Simulation summary

crystal & case & theory & remark & XPS chemical shift of Ga 2p3/2 from the substrate component [eV] & Ga 2p3/2 CLS in the initial-state approximation, relative to the substrate peak [eV] & final-state contribution to the Ga 2p3/2 core-level shift relative to the substrate peak [eV] \\
\hline
bare a-InGaZnO4 & surface Ga atom (bonded to 3 O, and to N of the adsorbate; 1.8 Å below the adsorbate-free surface's top heavy atom) beside reacted Ta(NMe2)5 (split into C8H24N4Ta (on Ga and O) and C2H6N (on Ga)), surface coverage 0.86 nm⁻² & r2SCAN ΔSCF on r2SCAN+rVV10 geometries & its lab check passed, but had no case like this; one small patch, and a learned potential made the glass; other products may be lower & -0.29 & -0.30 & 0.01 \\